Task: estimate the hybrid DFT (HSE06) result for Sr<sub>3</sub>MoO<sub>6</sub> (P2<sub>1</sub>/c, #14) (pressure: 4 GPa).
Answer: computed bandgap 3.74 eV

Task: estimate the DFT (r2SCAN) result for ZrIrGa5 (P4/mmm) (-1% biaxial strain in the (001) plane).
Answer: computed bandgap 0.00 eV

Q: What does r2SCAN-L give for HfZrMoTe6 (P3m1)?
A: The computed bandgap is 0.00 eV.

Q: What does vdW-DF-C09 give for Tl<sub>2</sub>CuAuI<sub>6</sub> (I4/mmm, #139) (keeping the Cs<sub>2</sub>CuAuI<sub>6</sub> lattice)?
A: The computed bandgap is 0.00 eV.

Task: estimate the DFT (r2SCAN) result for MgCd<sub>2</sub>Hg<sub>2</sub>S<sub>5</sub> (R3m, #160) (pressure: 8 GPa).
Answer: computed bandgap 0.99 eV

Q: What does PBEsol+DMFT give for CoPd<sub>2</sub>PtS<sub>6</sub> (R-3, #148)?
A: The computed bandgap is 0.00 eV.

Q: What does hybrid DFT (HSE06) give for Zr<sub>2</sub>OsCo (R-3m, #166) (remark: not the ground state)?
A: The computed bandgap is 0.00 eV.

Task: estimate the DFT (PBEsol) result for MnFeGe<sub>2</sub> (P4/mmm, #123) (P4/mmm chemical order, 33% hetero-pairs).
Answer: computed bandgap 0.00 eV

Task: estimate the PBEsol+DMFT result for Sc<sub>3</sub>ZrPd<sub>2</sub> (P4/mmm, #123).
Answer: computed bandgap 0.00 eV

Q: What does hybrid DFT (HSE06) give for Cu<sub>3</sub>AuSn<sub>6</sub> (R-3m, #166) (under uniaxial strain of -3% in the [0001] direction, other dimensions fixed)?
A: The computed bandgap is 0.00 eV.

Task: estimate the M06-SX result for CsKNa2Cd4P4 (I4mm) (on the lattice of CsKNa2Mg4P4).
Answer: computed bandgap 0.93 eV

Q: What does hybrid DFT (HSE06) give for Ta<sub>2</sub>MoSe<sub>4</sub>Te<sub>2</sub> (P3m1, #156) ((0001) in-plane biaxial strain of +3%)?
A: The computed bandgap is 0.00 eV.

Task: estimate the sX-LDA result for K<sub>5</sub>PtCuO<sub>2</sub> (P4/mmm, #123) (keeping the K<sub>5</sub>PtAuO<sub>2</sub> lattice).
Answer: computed bandgap 0.83 eV

Q: What does revTPSS give for Ni<sub>3</sub>Au<sub>2</sub>Zn<sub>3</sub> (P-4m2, #115) ([001] axis strained uniaxially by -1.5%)?
A: The computed bandgap is 0.00 eV.

Task: estimate the vdW-DF result for Ta3Mn2Ni (Cmmm).
Answer: computed bandgap 0.00 eV

Task: estimate the DFT (PBEsol) result for BeCu<sub>2</sub>PbSe<sub>4</sub> (Aem2, #39).
Answer: computed bandgap 0.00 eV